First-principles data

## an SnS-type monolayer of SnGeSSe (Ge and S above, Sn and Se below), in a form with no polar shift, on the polar form's lattice
DFT-PBEsol results
remark: not checked against measurements
total energy minus that of the polar form: 199.90 meV per 4-atom cell